Computed values

[SevenNet-0 (machine-learned potential)] Hf2Ir5Ta [Pbam]: arithmetic mean of the Voigt and Reuss shear moduli = 29.12 GPa, Young's modulus (Voigt–Reuss–Hill average) = 84.22 GPa, max. Γ phonon freq. (computed cell) = 148.6 cm-1, mixing energy relative to Hf3Ir5 and Ta3Ir5 in the Pbam structure = -7.958 meV/atom, Poisson's ratio (Voigt–Reuss–Hill average) = 0.446, polycrystalline longitudinal sound velocity = 3.956 km/s
[PBEsol] Nb2O8TaV [Imm2] (remark: not the ground state; doubtful): arithmetic mean of the Voigt and Reuss shear moduli = 87.44 GPa, Young's modulus (Voigt–Reuss–Hill average) = 231.6 GPa, Poisson's ratio (Voigt–Reuss–Hill average) = 0.324, polycrystalline longitudinal sound velocity = 7.091 km/s, transverse elastic wave velocity in the polycrystal = 3.615 km/s, Debye temperature (elastic) = 537.7 K
[PBEsol] AuO4P [I-4]: arithmetic mean of the Voigt and Reuss shear moduli = 44.59 GPa, Young's modulus (Voigt–Reuss–Hill average) = 107.4 GPa, c11 = 236.4 GPa, c12 = -52.33 GPa, c13 = 39.62 GPa, c33 = 62.82 GPa
[MACE-MPA-0 (machine-learned potential)] Ca2N3PSnZr [Pm]: arithmetic mean of the Voigt and Reuss shear moduli = 52.82 GPa, Young's modulus (Voigt–Reuss–Hill average) = 133.1 GPa, max. Γ phonon freq. (computed cell) = 570.5 cm-1, mixing energy relative to Ca2ZrSnN4 and Ca2ZrSnP4 in the P2/m structure = 128.3 meV/atom, Poisson's ratio (Voigt–Reuss–Hill average) = 0.260, polycrystalline longitudinal sound velocity = 5.817 km/s
[PET-OMat-S (machine-learned potential)] Co2GeRuSi2 [P4mm]: arithmetic mean of the Voigt and Reuss shear moduli = 46.41 GPa, Young's modulus (Voigt–Reuss–Hill average) = 128.0 GPa, c11 = 270.9 GPa, c12 = 148.1 GPa, c13 = 152.0 GPa, c33 = 180.5 GPa
[SevenNet-l3i5 (machine-learned potential)] Ta2Nb2Ru [I4/mmm]: arithmetic mean of the Voigt and Reuss shear moduli = 30.28 GPa, Young's modulus (Voigt–Reuss–Hill average) = 86.92 GPa, c11 = 272.9 GPa, c12 = 213.3 GPa, c13 = 197.3 GPa, c33 = 262.8 GPa
[MACE-MPA-0 (machine-learned potential)] ordered LaAs0.4P0.4Sb0.2 [C2/m]: arithmetic mean of the Voigt and Reuss shear moduli = 40.18 GPa, Young's modulus (Voigt–Reuss–Hill average) = 98.63 GPa, max. Γ phonon freq. (computed cell) = 225.3 cm-1, mixing energy relative to La5P4Sb and La5As4Sb in the C2/m structure = 4.970 meV/atom, Poisson's ratio (Voigt–Reuss–Hill average) = 0.227, polycrystalline longitudinal sound velocity = 4.470 km/s
[PET-MAD-S 1.6 (machine-learned potential)] WIr2Al [P4/mmm]: arithmetic mean of the Voigt and Reuss shear moduli = 149.5 GPa, Young's modulus (Voigt–Reuss–Hill average) = 370.4 GPa, c11 = 476.9 GPa, c12 = 84.23 GPa, c13 = 163.9 GPa, c33 = 351.0 GPa
[PET-OMAD-S (machine-learned potential)] GaInSe3 [Cc]: arithmetic mean of the Voigt and Reuss shear moduli = 15.33 GPa, Young's modulus (Voigt–Reuss–Hill average) = 38.61 GPa, Poisson's ratio (Voigt–Reuss–Hill average) = 0.260, polycrystalline longitudinal sound velocity = 2.985 km/s, transverse elastic wave velocity in the polycrystal = 1.701 km/s, Debye temperature (elastic) = 189.0 K
[HSE06] CsFr3H4O4 [P1]: arithmetic mean of the Voigt and Reuss shear moduli = 4.81 GPa, Young's modulus (Voigt–Reuss–Hill average) = 12.32 GPa, mixing energy relative to FrHO and CsHO in the Cmc21 structure = 0.825 meV/atom, Poisson's ratio (Voigt–Reuss–Hill average) = 0.279, polycrystalline longitudinal sound velocity = 1.639 km/s, transverse elastic wave velocity in the polycrystal = 0.907 km/s
[PET-OMat-S (machine-learned potential)] B3V [C2/m]: arithmetic mean of the Voigt and Reuss shear moduli = 231.7 GPa, Young's modulus (Voigt–Reuss–Hill average) = 534.6 GPa, Poisson's ratio (Voigt–Reuss–Hill average) = 0.153, polycrystalline longitudinal sound velocity = 11.29 km/s, transverse elastic wave velocity in the polycrystal = 7.226 km/s, Debye temperature (elastic) = 1192 K
[PET-MAD-S 1.6+D3(BJ) (machine-learned potential)] CuAg3Cd2Ge2Te8 [C2]: arithmetic mean of the Voigt and Reuss shear moduli = 14.14 GPa, Young's modulus (Voigt–Reuss–Hill average) = 38.49 GPa, max. Γ phonon freq. (computed cell) = 223.6 cm-1, mixing energy relative to Cu2CdGeTe4 and Ag2CdGeTe4 in the I-42m structure = 3.017 meV/atom, Poisson's ratio (Voigt–Reuss–Hill average) = 0.361, polycrystalline longitudinal sound velocity = 3.295 km/s
[MACE-MPA-0 (machine-learned potential)] Ba4O10Ru3 [Cmce]: arithmetic mean of the Voigt and Reuss shear moduli = 32.62 GPa, Young's modulus (Voigt–Reuss–Hill average) = 87.10 GPa, Poisson's ratio (Voigt–Reuss–Hill average) = 0.335
[PBEsol] CdPb3S2Te2 [Pm]: arithmetic mean of the Voigt and Reuss shear moduli = 21.77 GPa, Young's modulus (Voigt–Reuss–Hill average) = 56.79 GPa, Poisson's ratio (Voigt–Reuss–Hill average) = 0.304
[PET-MAD-S 1.6 (machine-learned potential)] Mg3YCu3 [P63/m]: arithmetic mean of the Voigt and Reuss shear moduli = 20.28 GPa, Young's modulus (Voigt–Reuss–Hill average) = 53.75 GPa, c11 = 60.81 GPa, c12 = 33.51 GPa, c13 = 53.05 GPa, c33 = 104.0 GPa
[SevenNet-l3i5 (machine-learned potential)] Ag2BeSe4Si [I-4]: arithmetic mean of the Voigt and Reuss shear moduli = 16.28 GPa, Young's modulus (Voigt–Reuss–Hill average) = 44.40 GPa, c11 = 77.13 GPa, c12 = 49.00 GPa, c13 = 45.48 GPa, c33 = 60.17 GPa
[PET-OMat-S (machine-learned potential)] Mg3RhSc4 [P4/mmm]: arithmetic mean of the Voigt and Reuss shear moduli = 31.22 GPa, Young's modulus (Voigt–Reuss–Hill average) = 79.02 GPa, c11 = 104.4 GPa, c12 = 38.71 GPa, c13 = 42.66 GPa, c33 = 63.18 GPa
[MACE-MPA-0 (machine-learned potential)] MnCo3 [R-3m]: arithmetic mean of the Voigt and Reuss shear moduli = 74.83 GPa, Young's modulus (Voigt–Reuss–Hill average) = 187.0 GPa, c11 = 234.7 GPa, c12 = 93.88 GPa, c13 = 43.12 GPa, c33 = 290.2 GPa
[MEAM (force field)] Ni9W4 [R-3m] (remark: doubtful: it relaxed to a cell whose proportions differ from the given one's by over 8%): arithmetic mean of the Voigt and Reuss shear moduli = 446.2 GPa, Young's modulus (Voigt–Reuss–Hill average) = 784.0 GPa, c11 = 1405 GPa, c12 = -443.2 GPa, c13 = -106.2 GPa, c33 = 518.0 GPa
[PET-OMAD-S (machine-learned potential)] ordered Mg0.2Cd0.2Hg0.6S [R3m]: arithmetic mean of the Voigt and Reuss shear moduli = 15.20 GPa, Young's modulus (Voigt–Reuss–Hill average) = 41.95 GPa, c11 = 84.70 GPa, c12 = 48.60 GPa, c13 = 42.33 GPa, c33 = 87.74 GPa
[PBEsol] PbCdSn2Te3Se [Pmmm]: arithmetic mean of the Voigt and Reuss shear moduli = 24.06 GPa, Young's modulus (Voigt–Reuss–Hill average) = 62.19 GPa, Poisson's ratio (Voigt–Reuss–Hill average) = 0.292, polycrystalline longitudinal sound velocity = 3.381 km/s, transverse elastic wave velocity in the polycrystal = 1.832 km/s, Debye temperature (elastic) = 197.0 K
[SevenNet-l3i5 (machine-learned potential)] Mo4NbTa4 [Imm2]: arithmetic mean of the Voigt and Reuss shear moduli = 41.68 GPa, Young's modulus (Voigt–Reuss–Hill average) = 117.5 GPa, max. Γ phonon freq. (computed cell) = 210.2 cm-1, mixing energy relative to NbMo8 and NbTa8 in the I4/mmm structure = -114.2 meV/atom, Poisson's ratio (Voigt–Reuss–Hill average) = 0.409, polycrystalline longitudinal sound velocity = 4.578 km/s
[PET-OMAD-S (machine-learned potential)] CuHfSc2 [P4/mmm]: arithmetic mean of the Voigt and Reuss shear moduli = 39.88 GPa, Young's modulus (Voigt–Reuss–Hill average) = 102.3 GPa, c11 = 124.6 GPa, c12 = 46.44 GPa, c13 = 63.11 GPa, c33 = 113.9 GPa
[PET-OMAD-S (machine-learned potential)] ordered Sn0.6Si0.4 [Imma]: arithmetic mean of the Voigt and Reuss shear moduli = 21.32 GPa, Young's modulus (Voigt–Reuss–Hill average) = 56.48 GPa, Poisson's ratio (Voigt–Reuss–Hill average) = 0.325, HV (empirical estimate) = 3.219 GPa, polycrystalline longitudinal sound velocity = 4.108 km/s, transverse elastic wave velocity in the polycrystal = 2.093 km/s